First-principles data

Compound & Functional & Remark & (−1/0) defect level above the top of the valence band [eV] & (−1/0) defect level below the bottom of the conduction band [eV] & ε(0/-1) − E$_{vac}$ [eV] \\
\hline
Ge adsorbed on free-standing single-layer 2H-WSe$_{2}$ & rev-vdW-DF2 & such values missed their lab check & 1.82 & -0.22 & -3.49 \\